formula & space group & system & functional & remark & result \\
\hline
monoclinic Ba$_{2}$BiTaO$_{6}$ & - & -1.5% equibiaxial strain in (010) & GGA-PBEsol & doubtful & electron effective mass 0.47 m_0 \\
ErTaO4 & P2/c & - & GGA-PBEsol & - & magnetic moment per atom 0.50 μB/atom \\
PNO2Br6 & C2/m & - & rev-vdW-DF2 & doubtful: the gap is so narrow that the bands may be inverted & electron effective mass 6.65 m_0 \\
Sc$_{2}$Pd$_{2}$Sn & P4/mbm & - & GGA-PBEsol & - & density ρ 7.567 g/cm^3; mean nearest-neighbour (NN) spacing 2.744 Å; a-axis length 7.460 Å; cell length c 3.324 Å; average nearest-neighbor distance at the 6-coordinate Sc site 2.763 Å \\
HfZr$_{7}$C$_{4}$N & R3m & - & r²SCAN & - & mean density of states in a window of roughly ±0.4 eV centred on E$_{F}$ 0.354 states/eV per atom; G$_{H}$ 102.2 GPa; Hill Young's modulus E$_{H}$ 254.1 GPa; stiffness matrix element C11 340.4 GPa; stiffness matrix element C12 91.98 GPa; stiffness matrix element C13 80.90 GPa \\
H$_{4}$CrO$_{2}$Cl$_{2}$ & C2/m & ++− spin pattern & GGA-PBEsol & - & magnetic moment per atom 0.15 μB/atom \\
Mn$_{2}$IrO$_{4}$ & Imma & ordered, space group Imma, 62% unlike pairs & r²SCAN & not the ground state & density ρ 7.553 g/cm^3; mean nearest-neighbour (NN) spacing 1.962 Å; a-axis length 5.809 Å; length of lattice vector b 8.196 Å; cell length c 6.762 Å \\
Cs$_{2}$NaGaBr$_{6}$ & Fm-3m & - & PET-MAD-S 1.6+D3(BJ) (machine-learned potential) & - & mean atomic volume 31.8 Å³/atom \\